Calculated properties

Q: What does an estimate of Ce³⁺'s light (r2SCAN+U ΔSCF and a learned potential's force constants) give for GdLuO₃ (space group Pnma)?
A: The estimated Stokes shift of Ce³⁺ is 0.37 eV and the estimated width of each of Ce³⁺'s two emission bands at 300 K is 240 meV.

Task: estimate the DFT-r2SCAN result for Mg₃In₂S₆ (space group P-3m1).
Answer: shear modulus 18 GPa and Young's modulus 46 GPa

Q: What does r2SCAN+rVV10 give for Bi₂OS₂ (space group P4/nmm)?
A: The step in the vacuum level across a free layer is 0.00 eV.

Task: estimate the DFT-r2SCAN result for Sc3MgAl (space group Cmcm).
Answer: density 2.84 g/cm³, energy above competing phases 16 meV/atom, cohesive energy 3.70 eV/atom and states at Fermi level 0.68 per eV per atom

Task: estimate the r2SCAN+rVV10 result for Ba₂PdH₄ (space group Pnma).
Answer: net magnetic moment 0.0 μB per atom

Task: estimate the r2SCAN+rVV10 result for MnTiSe4 (space group P2/m).
Answer: exfoliation energy 20.7 meV/Å²

Task: estimate the r2SCAN+rVV10 result for the (001) surface of La16Pd15SnSb32 (space group I-42m).
Answer: surface energy 1.0 J/m²

Q: What does DD-RSH-CAM with spin-orbit coupling give for Cd2ZnTe2Se (space group Cmc21)?
A: The theoretical excess of the least direct gap over the band gap by DD-RSH-CAM is 0.00 eV.